DFT results

Compound	Symmetry	Theory	Cell volume per atom [Å3/atom]
Al1 Mo3 Nb3 Sn1	R3, No. 146	r2SCAN meta-GGA	17
ordered ZnS0.75Te0.125Se0.125	Pm, No. 6	r2SCAN0+SOC	21